When ordered Ge0.5Si0.5O2 [Cm, no. 8] (Cm order with 25% unlike pairs) is calculated with PBEsol+D3 (remark: doubtful: it includes the strain energy of another functional's geometry), the total energy with respect to the Cm configuration with 75% unlike-atom pairs is -0.202 meV/atom.

When ordered Sn0.625Ge0.375 [Cm, no. 8] (Cm order with 50% unlike pairs) is calculated with MACE-MPA-0 (machine-learned potential), the total energy with respect to the Cm configuration with 75% unlike-atom pairs is 18.81 meV/atom.

We ran r²SCAN on TaNbCN [Pmn21, no. 31] (remark: doubtful: it includes the strain energy of another functional's geometry) and found that its total energy with respect to the Cm configuration with 75% unlike-atom pairs is -2.438 meV/atom.